Calculated properties

Crystal	System	Theory	Mean length of the bonds involved in the stretch [Å]
α-cristobalite SiO2(101) with 4.9 single silanols per nm²	band of the O-H stretch of OH bonded to Hf (the 2nd highest in wavenumber of 3 such; one mode per cell) at the reacting site before the step Hf-O-H* + AlMe3 → Hf-O-AlMe2* + CH4 (earlier: HfCl4 binds at O-H and loses Cl as HCl, then H2O replaces the grafted group's Cl with OH, releasing HCl (three times)), 1.6 nm² cell	GGA-PBEsol	0.969